{"compound": "Ca2Mg(AsO4)2·2H2O", "space_group": "P21/c", "method": "r2SCAN meta-GGA", "energy above the convex hull [meV per atom]": 0.0, "energy of cohesion [eV per atom]": 4.61, "ρ_calc [g/cm³]": 3.47, "experimental value": "Ca2Mg(AsO4)2(H2O)2 (talmessite, P-1): density = 3.57 g/cm³ (measured specific gravity)"}
{"compound": "VPt2Al4", "space_group": "No. 166", "method": "r2SCAN meta-GGA", "electronic density of states at the Fermi level N(EF) [per eV per atom]": 0.36}
{"compound": "C15H10O2", "space_group": "No. 2", "method": "r2SCAN+rVV10", "electron effective mass along an axis tilted 14 degrees from [111] [m0]": 3.4, "effective mass of electrons at an angle of 17° to the crystallographic b axis [m0]": 22, "electron effective mass along an axis tilted 30 degrees from [10−1] [m0]": 36}
{"compound": "Ni12SnGe3", "space_group": "P4/mmm", "method": "r2SCAN meta-GGA", "ρλ along the worst axis [×10⁻¹⁶ Ω m²]": 52.6, "charge-current spin polarization Pj [%]": 16}
{"compound": "CsNpF5", "space_group": "No. 15", "method": "r2SCAN+U", "volume per atom [A^3/atom]": 27.3}
{"compound": "BiAlSbO6", "space_group": "P-31c", "method": "r2SCAN meta-GGA", "nearest-neighbour Al–O distance [Å]": 1.91, "nearest-neighbour Sb–O distance [Å]": 1.98, "nearest-neighbour Bi–O distance [Å]": 2.27}
{"compound": "VFeCoBe", "space_group": "No. 216", "method": "r2SCAN meta-GGA", "n(V 3d) per atom summed over filled states": 3.9, "occupied V 3d band center relative to the valence band maximum [eV]": -2.94, "n(Fe 3d) per atom summed over filled states": 6.9, "occupied Fe 3d band center relative to the valence band maximum [eV]": -2.06, "n(Co 3d) per atom summed over filled states": 7.8, "occupied Co 3d band center relative to the valence band maximum [eV]": -2.53}
{"compound": "ScAu5Zn6", "space_group": "No. 71", "method": "r2SCAN meta-GGA", "nearest-neighbour Au–Zn distance [Å]": 2.65, "nearest-neighbour Sc–Au distance [Å]": 2.82}
{"compound": "Au8GaSb2", "space_group": "No. 12", "method": "r2SCAN meta-GGA", "free-carrier plasma energy without interband screening [eV]": 4.97, "lowest of the three principal unscreened plasma energies [eV]": 4.41, "first (lowest) plasmon energy [eV]": 10.67, "localised surface plasmon Q factor (−ε1/ε2) for 633 nm light": 0.71, "solar absorptance of an opaque sample [%]": 29, "visible light transmittance of a 10 nm film [%]": 22}
{"compound": "SrEuSi", "space_group": "No. 62", "method": "r2SCAN meta-GGA", "nearest-neighbour Eu–Si distance [Å]": 3.11, "nearest-neighbour Sr–Si distance [Å]": 3.28}
{"compound": "GdYO2", "space_group": "No. 194", "method": "r2SCAN meta-GGA", "ħω_p [eV]": 0.75, "root-mean-square Fermi velocity [×10⁵ m/s]": 2.30, "ρλ [×10⁻¹⁶ Ω m²]": 221, "ωp,min [eV]": 0.17, "ħω_p (max) [eV]": 0.91, "ρ0λ along the best axis [×10⁻¹⁶ Ω m²]": 151}
{"compound": "C6H16Cl4N2Pb", "space_group": "No. 14", "method": "r2SCAN+rVV10", "me*[010] [m0]": 0.39, "electron mass parallel to the c-axis [m0]": 0.43}